Simulation summary

| compound | symmetry | functional | result |
|---|---|---|---|
| Pb2UO2(PO4)2 | P-1 | DFT (r2SCAN) | average self-force constant of Pb 99 N/m; average self-force constant of U 737 N/m; average self-force constant of P 964 N/m; average self-force constant of O 298 N/m |
| melanothallite (Cu2OCl2) | - | DFT (r2SCAN) | average self-force constant of Cu 176 N/m; average self-force constant of O 206 N/m; average self-force constant of Cl 86 N/m |
| MnSbO4 | Cmmm, no. 65 | r²SCAN+U | average self-force constant of Mn 306 N/m; average self-force constant of Sb 578 N/m; average self-force constant of O 242 N/m |
| LaMoO4 | C2/c | r²SCAN+U | average self-force constant of La 186 N/m; average self-force constant of Mo 536 N/m; average self-force constant of O 192 N/m |
| AgIn3Sb2Te2 | P-4m2, no. 115 | r²SCAN+rVV10 | average self-force constant of Ag 52 N/m; average self-force constant of In 110 N/m; average self-force constant of Sb 134 N/m; average self-force constant of Te 103 N/m |
| Ba2NiZrS5 | Cmc2_1, no. 36 | r²SCAN+rVV10 | average self-force constant of Ba 84 N/m; average self-force constant of Ni 127 N/m; average self-force constant of Zr 137 N/m; average self-force constant of S 106 N/m |
| ScSbO4 | P2_1/c, no. 14 | DFT (r2SCAN) | average self-force constant of Sc 233 N/m; average self-force constant of Sb 573 N/m; average self-force constant of O 234 N/m |
| PbTeF6 | P2_1/c, no. 14 | DFT (r2SCAN) | average self-force constant of Pb 95 N/m; average self-force constant of Te 476 N/m; average self-force constant of F 104 N/m |
| CaGaB3O7 | Cmme, no. 67 | DFT (r2SCAN) | average self-force constant of Ca 84 N/m; average self-force constant of Ga 324 N/m; average self-force constant of B 504 N/m; average self-force constant of O 373 N/m |
| LiMnAs | P4/nmm, no. 129 | DFT (r2SCAN) | average self-force constant of Li 38 N/m; average self-force constant of Mn 102 N/m; average self-force constant of As 123 N/m |
| InSi23 | Pm-3n, no. 223 | DFT (r2SCAN) | average self-force constant of In 27 N/m; average self-force constant of Si 195 N/m |
| Fe6GeSi | P4/mmm, no. 123 | DFT (r2SCAN) | average self-force constant of Fe 167 N/m; average self-force constant of Ge 151 N/m; average self-force constant of Si 126 N/m |
| MgNi2O4 | I4_1/a, no. 88 | r²SCAN+U | average self-force constant of Mg 193 N/m; average self-force constant of Ni 407 N/m; average self-force constant of O 228 N/m |
| Rb2NaMnF6 | I4/mmm | r²SCAN+U | average self-force constant of Rb 43 N/m; average self-force constant of Na 65 N/m; average self-force constant of Mn 414 N/m; average self-force constant of F 92 N/m |
| AsP3 | Cm, no. 8 | r²SCAN+rVV10 | average self-force constant of As 174 N/m; average self-force constant of P 180 N/m |
| CsBaPS4 | Pnma, no. 62 | r²SCAN+rVV10 | average self-force constant of Cs 29 N/m; average self-force constant of Ba 69 N/m; average self-force constant of P 381 N/m; average self-force constant of S 136 N/m |
| ScNi4As2 | P4_2/mnm, no. 136 | DFT (r2SCAN) | average self-force constant of Sc 89 N/m; average self-force constant of Ni 133 N/m; average self-force constant of As 198 N/m |
| SrZrGe2O7 | C2 | DFT (r2SCAN) | average self-force constant of Sr 140 N/m; average self-force constant of Zr 363 N/m; average self-force constant of Ge 578 N/m; average self-force constant of O 252 N/m |
| Na3MoCl6 | P-31c, no. 163 | r²SCAN+U+rVV10 | average self-force constant of Na 37 N/m; average self-force constant of Mo 251 N/m; average self-force constant of Cl 72 N/m |
| Cu2WSe4 | I-42m, no. 121 | r²SCAN+rVV10 | average self-force constant of Cu 99 N/m; average self-force constant of W 439 N/m; average self-force constant of Se 158 N/m |
| BaAg2ZnF8 | P-1, no. 2 | DFT (r2SCAN) | average self-force constant of Ag 220 N/m; average self-force constant of Ba 105 N/m; average self-force constant of Zn 150 N/m; average self-force constant of F 89 N/m |
| Ba4As2Se | Fd-3m, no. 227 | r²SCAN+rVV10 | average self-force constant of Ba 63 N/m; average self-force constant of As 67 N/m; average self-force constant of Se 48 N/m |
| B1 CrN | - | DFT (r2SCAN) | average self-force constant of Cr 258 N/m; average self-force constant of N 240 N/m |
| Y5AgSe8 | F-43m | r²SCAN+rVV10 | average self-force constant of Ag 42 N/m; average self-force constant of Y 127 N/m; average self-force constant of Se 99 N/m |
| HoAsS | Pnma, no. 62 | DFT (r2SCAN) | average self-force constant of Ho 129 N/m; average self-force constant of As 111 N/m; average self-force constant of S 124 N/m |
| Sr2CaBi2 | P-3m1, no. 164 | r²SCAN+rVV10 | average self-force constant of Sr 62 N/m; average self-force constant of Ca 37 N/m; average self-force constant of Bi 68 N/m |
| C4H6O7Sr | P21 | r²SCAN+rVV10 | average self-force constant of Sr 131 N/m; average self-force constant of H 247 N/m; average self-force constant of C 831 N/m; average self-force constant of O 457 N/m |
| Cs2SnI6 | Fm-3m, no. 225 | r²SCAN+rVV10 | average self-force constant of Cs 15 N/m; average self-force constant of Sn 131 N/m; average self-force constant of I 45 N/m |
| Sr3Ni2O5 | Immm, no. 71 | r²SCAN+U | average self-force constant of Sr 139 N/m; average self-force constant of Ni 264 N/m; average self-force constant of O 154 N/m |
| Hf6Pt7Al16 | Fm-3m | DFT (r2SCAN) | average self-force constant of Hf 163 N/m; average self-force constant of Pt 170 N/m; average self-force constant of Al 150 N/m |
| BaBiBO4 | P2_1/m, no. 11 | DFT (r2SCAN) | average self-force constant of Ba 109 N/m; average self-force constant of Bi 245 N/m; average self-force constant of B 422 N/m; average self-force constant of O 227 N/m |
| BaTiN2 | P4/nmm | DFT (r2SCAN) | average self-force constant of Ba 92 N/m; average self-force constant of Ti 370 N/m; average self-force constant of N 187 N/m |